First-principles data

clean (-111) face of HfO2 in the monoclinic phase, surface Hf atom (bonded to 6 O, and to C of the adsorbate; 0.9 Å below the adsorbate-free surface's top heavy atom; one of 2 alike) beside the adsorbed product of the step CCTBA → CO* + C11H10Co2O5* (CCTBA dissociates at its Co-C bond), surface concentration Γ = 0.76 nm⁻² by r2SCAN on r2SCAN+rVV10 geometries (remark: the product may have lower forms) -> Bader charge of Hf (ground state) 2.61 e, range of the initial-state Hf 4f7/2 shifts over the like atoms (highest less lowest) 0.15 eV